formula; space group; system; theory; gadolinium Bader net charge at a total defect charge of 0 [e]
ordered Ga0.75Al0.25P; P-43m, #215; Gd dopant on a Ga site, alloy with an ordered atomic arrangement; r2SCAN; 1.72